First-principles data

1. Mo-site Cl substitution at the coincidence interface joining tetragonal MoSi2(110) to TiN(001), one solute atom per 1.06 nm², with TiN strained 2.7% and -3.8% to fit a 6:12 surface-cell match at 1.7° rotation: r2SCAN (remark: not checked against measurements; an idealized interface, with no sites tried inside the TiN; a lower, rearranged form on a fracture surface isn't counted) free-surface segregation energy from a substitutional site in bulk MoSi2 (negative if bound), solute on the MoSi2 fracture surface -6.70 eV